{"formula": "bare amorphous InGaZnO4", "case": "Zn atom (in CH3Zn; bonded to C, and to 2 O of the surface) of reacted ZnMe2 (split into CH3Zn (on O) and CH3 (on In)), coverage 0.86 per nm²", "xc": "PBEsol ΔSCF on r2SCAN+rVV10 geometries", "remark": "its lab check passed, but had no case like this; one small patch, and a learned potential made the glass; other products may be lower", "E_B(Zn 2p3/2) − E_B(substrate Zn 2p3/2) [eV]": 0.21}
{"formula": "bare wurtzite ZnO(10-10)", "case": "surface Zn atom (bonded to 3 O, and to Cl of the adsorbate; 0.1 Å above the adsorbate-free surface's top heavy atom; one of 4 alike) beside the adsorbed product of the step HfCl3* → HfCl2* + Cl* (earlier: HfCl4 dissociates at its bond to Cl), coverage 0.75 per nm²", "xc": "PBEsol ΔSCF on r2SCAN+rVV10 geometries", "remark": "its lab check passed, but had no case like this; the product may have lower forms", "E_B(Zn 2p3/2) − E_B(substrate Zn 2p3/2) [eV]": 0.63}